- amorphous Si83B17 oxynitride with 26% N: r²SCAN+rVV10 (remark: a learned potential made the glass) mass per unit volume 2.462 g cm⁻³, Young modulus 106 GPa, mean cation coordination number 3.81, mean bond distance 1.627 Å, energy of formation -2.32 eV per atom